InSiS3, 2D sheet
functional: DFT-HSE06
calculated band gap: 2.9 eV

LaBiO2Se(010) slab in No. 11, thickness t = 8.1 Å
functional: DFT-HSE06
calculated band gap: 3.1 eV

Cd2GeSe4 in I-42m, (101) surface, 10.5 Å film
functional: HISS
calculated band gap: 2.9 eV

Ta4Ru(100) slab in No. 87, thickness t = 3.6 Å
functional: DFT-HSE06
calculated band gap: 0.0 eV